Simulation summary

compound, symmetry, functional, result
Ag4Zn7Al, "Cm, No. 8", r2SCAN, elastic stiffness constant C44 20.2 GPa; elastic stiffness constant C55 40.3 GPa; elastic stiffness constant C66 21.2 GPa; elastic stiffness constant C15 -4.1 GPa; elastic stiffness constant C25 4.8 GPa; elastic stiffness constant C35 1.2 GPa
SiSe2F5, C2/m, r2SCAN+rVV10, elastic stiffness constant C11 41.6 GPa; elastic stiffness constant C12 21.8 GPa; elastic stiffness constant C13 30.8 GPa; elastic stiffness constant C22 198 GPa; elastic stiffness constant C23 18.5 GPa; elastic stiffness constant C33 37.1 GPa
La8Ag2Al, "C2/m, No. 12", r2SCAN, elastic stiffness constant C46 6.8 GPa
Mg3CdO4, Pmmm, r2SCAN, elastic stiffness constant C44 109 GPa; elastic stiffness constant C55 79.3 GPa; elastic stiffness constant C66 112 GPa